DFT results

With SevenNet-0 (machine-learned potential), we obtain for CoNiGeSi (Pmm2) (remark: doubtful: it relaxed to a cell whose proportions differ from the given one's by over 8%; without LO-TO splitting) a highest zone-center phonon of 370 cm⁻¹. With PET-OMat-S (machine-learned potential), we obtain for MnFe3 (C2/m) (remark: without LO-TO splitting) a highest zone-center phonon of 249 cm⁻¹.